First-principles data

Compound	Symmetry	Case	Theory	Remark	Result
rhombohedral TiTa5C3	No. 146	O_i[0] defect, supercell size: 36 atoms	PBEsol	-	density of states within about 0.4 eV of the Fermi level 0.404 states/eV per atom
hexagonal Hf3Ta2Ge3	No. 193	Ne_i[0] defect, supercell size: 32 atoms	r2SCAN+D3(BJ)-ATM	-	density of states within about 0.4 eV of the Fermi level 0.479 states/eV per atom
tetragonal Ir3Co4Pt	No. 99	Zn_Ir defect (site 2 of 3), doped with 8.33% zinc	r2SCAN	-	density of states within about 0.4 eV of the Fermi level 1.026 states/eV per atom; spin polarisation near the Fermi level -32.25 %; net spin moment of the cell 38.86 μB; largest spin moment on one atom 2.110 μB
Hf2GaN	R-3m	Ta substituting for Hf, 1 in 14	r2SCAN+rVV10+SOC	-	density of states within about 0.4 eV of the Fermi level 0.333 states/eV per atom
VCoPtPd	I-4m2	neutral Pt-on-Pd antisite, 32-atom cell	optB88-vdW	doubtful	density of states within about 0.4 eV of the Fermi level 1.085 states/eV per atom; spin polarisation near the Fermi level -41.35 %; net spin moment of the cell 3.632 μB; largest spin moment on one atom 1.153 μB
tetragonal Hf3Ge2	No. 127	Re_Ge defect, 1/12 substitution	HSE06	-	density of states within about 0.4 eV of the Fermi level 0.463 states/eV per atom
trigonal ordered Zr0.75Ti0.25As	No. 156	V_As[0] defect (site 2 of 4), supercell size: 32 atoms	r2SCAN	-	density of states within about 0.4 eV of the Fermi level 0.465 states/eV per atom
trigonal Hf6CuAs2	No. 157	V_Hf[0] defect (11-fold site), supercell size: 27 atoms	PBEsol	-	density of states within about 0.4 eV of the Fermi level 0.785 states/eV per atom